{"compound": "NaBi", "system": "(110)-oriented film, roughly 7 Å in thickness, a {100} face of the cubic parent, outermost sodium substituted with lead", "method": "GGA-PBE", "remark": "doubtful", "density of electronic states g(E) within roughly 0.2 eV on either side of the Fermi level [states/eV per atom]": 0.557}
{"compound": "TiMoAl6", "space_group": "C2/m", "system": "(010) surface, thickness t = 5.7 Å", "method": "rev-vdW-DF2", "density of electronic states g(E) within roughly 0.2 eV on either side of the Fermi level [states/eV per atom]": 0.639}